Q: What does r2SCAN+rVV10 give for BaAg2SnSe3S [P1]?
A: The pressure derivative of the band gap is -68.5 meV/GPa, the computed bandgap volume deformation potential αV is 2.43 eV, the computed logarithmic volume derivative of the minimum direct bandgap is 2.19 eV and the bulk modulus B is 35.4 GPa.

Task: estimate the DFT-r2SCAN result for Ag₄HfZn₅ [#123].
Answer: E_form -0.1 eV/atom